crystal; space group; case; method; remark; bulk modulus [GPa]
cadmium metasilicate; R-3c; -; PBEsol; -; 243
ZrPt3O; Pm-3m; same cell size and shape as Ti3ZrO; PBEsol; -; 249
OsNaCsO4; I-4; -; PBEsol; -; 16
RbCoO6Cl; P312; -; MACE-MPA-0 (machine-learned potential); -; 59
Au3Ni12Co; P4/mmm; -; EAM (force field); -; 155
bismuth oxide fluoride; R-3m; -; MACE-MPA-0 (machine-learned potential); -; 52
Zr4C2PSe; P-6m2; -; PBEsol; -; 175
Hf2BiKO6; R3; -; r²SCAN; doubtful: two programs disagree under PBEsol; 114